bare TiN(100) slab, reaction Hf(MeCp)2Me2 → C14H19Hf* + H* (by C-H scission, with the H going to the surface's N; Hf(MeCp)2Me2 = dimethylbis(methylcyclopentadienyl)hafnium), 1.78 nm² supercell by r2SCAN+rVV10 => Bader charge on the reacting Ti atom in the transition state 1.86 e, Bader charge on the reacting N atom in the transition state -1.74 e, Bader charge on the reacting C atom in the transition state -0.50 e, Bader charge on the reacting H atom in the transition state 0.34 e
clean (001) surface of C54-type TiSi2, reaction C2H5O* + H2 → EtOH + H* at a full inhibitor layer of ethanol (bound by EtOH → C2H5O* + H*; 5.1 per nm²), 1.57 nm² supercell by r2SCAN+rVV10 (remark: the reference surface relaxed to a lower form; the slab has a lower form; the surface rearranged as it relaxed) => Bader charge on the reacting Ti atom in the transition state 1.49 e, Bader charge on the reacting O atom in the transition state -1.15 e